Al [Fm-3m] (under a constant hydrostatic pressure of 8 GPa, in tension along [111], other stresses relaxed, stress and strain counted from the hydrostatic state) was studied in r2SCAN meta-GGA (remark: past the first instability in r2SCAN), where its strain enthalpy at 35% tensile strain equals 460.7 meV per atom. Pca2₁ ZrO₂ with 6.25% Sb on cation sites, compensated by vacancies on 1.56% of O sites (zero external stress, single Zr₃₀Sb₂O₆₃ SQS cell, lowest-lying free (unconstrained) switching path found, 32-f.u. cell) was studied in HSE06 on r2SCAN+rVV10 geometries (remark: not checked against measurements), where its energy barrier for polarization reversal equals 33.1 meV per formula unit. Al incorporated on the Ti sublattice in anatase titania (charge 0, spin 1/2, about Cs symmetry, nucleus: Al with 6 O at 1.85 to 1.94 Å, part of the defect, 1.94 Å from the atom with the most spin) was studied in DD-PBE0 on HSE06 geometries (remark: a lower, rearranged state exists; the isotropic part lacks core polarization), where its ²⁷Al isotropic hyperfine coupling constant equals -16.7 MHz and its ²⁷Al dipolar hyperfine coupling b (A∥ = a_iso + 2b) equals 1.08 MHz. Within r2SCAN meta-GGA, an O atom (bonded to 2 In and 1 Ga; to 3 In and 1 Ga without the defect; 1.58 Å from the defect) at interstitial H (charge -1; as a hydroxyl; nearest metals Ga at 2.3 Å, Ga at 2.5 Å, Zn at 2.8 Å, In at 2.9 Å and In at 3.0 Å) in amorphous form of InGaZnO₄ (remark: such values missed their lab check; a learned potential made the glass; it may ionize in a larger cell; metals trap two of the electrons, and in HSE06 such forms are almost never as stable as charge +1; includes a lasting rearrangement of the glass; the sign means little, as η is near 1) is found to have a ¹⁷O quadrupole coupling C_Q (eQV_zz/h) of 3.29 MHz and an EFG asymmetry parameter η of 0.93.